Computed values

According to DFT-r2SCAN, substitutional tin (Sn_In) with additional hydrogen near the a-HfO2/a-In2O3 heterointerface (depth in a-In2O3 = 6.6 Å, relative to interface 1) (remark: one site in one model; this method missed its lab check) has an O-H bond length, charge state +2 of 0.995 Å, a harmonic O-H stretch frequency at charge +2 of 3049 cm^-1, an anharmonic O-H stretch wavenumber, charge state +2 of 2632 cm^-1, a harmonic ν(O-D) at q = +2 of 2219 cm^-1 and an anharmonic O-D stretch wavenumber at charge state +2 of 2004 cm^-1. According to r2SCAN+rVV10, Be-substituted rutile TiO2 with interstitial hydrogen (8-f.u. supercell, 1 Be_Ti, 2 H_i) (minimum-energy configuration among those examined, no residual stress, sp. gr. P1, rutile parent-cell axes (a ≤ b)) (remark: not checked against measurements; the rutile cell is partly reconstructed) has a length of lattice vector a of 4.580 Å, a lattice constant b of 4.703 Å, a c lattice parameter of 2.931 Å, a formula unit volume Vfu of 31.56 Å^3 and a maximum deviation of the cell angles from 90° of 0.6 deg. According to ωB97M(2)//PBE0-D3(BJ), the gas-phase reaction Ir(Me-amd)(cod) + NH3 → Ir(NH2)(cod) + HMe-amd (Me-amd: N,N'-dimethylacetamidinato, cod: 1,5-cyclooctadiene) (remark: not checked against measurements; the saddle lies below the separated products; the reactants first form a complex; the barrier from the reactants' complex may be much higher) has a single-step enthalpy barrier at 298 K from separated reactants of -7.9 kJ mol⁻¹. According to PBEsol + Boltzmann transport with a constant mean free path, D023 Al3Zr in I4/mmm (r2SCAN structure) (remark: the same calculation in r2SCAN missed its lab check; a component's sign depends on the scattering that is assumed) has an ordinary low-field Hall coefficient RH for B ∥ a at 295 K (negative for electrons) of -2.23 ×10⁻¹⁰ m³/C, a low-field ordinary Hall coeff. (295 K, B ∥ c, n-type negative) of 1.04 ×10⁻¹⁰ m³/C and a direction-averaged initial slope dρ_H/dB of the ordinary Hall resistivity at 295 K (negative if electron-like) of -1.14 ×10⁻¹⁰ m³/C. At the HSE06-D3(BJ)//r2SCAN+rVV10 level, the etch step (*Ge)(*GeH)2GeH + MeOH(g) → (*Ge)(*GeH)2Ge(OCH3) + H2(g) (MeOH replacing H) on Ge(110), with one H on each top Ge atom (1.36 nm² cell) (remark: r2SCAN+rVV10 missed its lab check on barriers) shows an Ea (from the adsorbed state) of 1.81 eV, a ΔETS vs. isolated reactants of 1.60 eV, an activation energy of the reverse reaction starting from the adsorbed products of 1.68 eV and an effective activation energy Ea,eff (largest rise from any state to any subsequent state, desorption included) of 1.81 eV. According to DFT-r2SCAN, an added boron atom in amorphous Ta2N (in one cell, at the most stable site, with nearby atoms Ta 2.30, Ta 2.33, Ta 2.36, Ta 2.43, Ta 2.44, Ta 2.47, Ta 2.49 Å away) (remark: a learned potential made the glass) has a net Bader charge of the boron atom of -1.54 e, an approximate V̄_B per atom of 2.5 Å^3 and a maximum host-atom displacement d_max (found for tantalum) of 0.17 Å. According to B2GP-PLYP-D3(BJ)//ωB97X-D3(BJ), the gas-phase dissociation [AlMe2Cl]2 → AlMe2Cl + AlMe2Cl (remark: not checked against measurements) has a BDE(0 K) of 1.33 eV. At the ωB97M-V//ωB97X-D3(BJ) level, the ligand redistribution MoOCl4(g) + SiH(CH3)3(g) → MoH(O)Cl3(g) + SiCl(CH3)3(g) (remark: not checked against measurements) shows a singlet TS enthalpy relative to isolated reactants (T = 298 K) of 41.8 kJ mol⁻¹.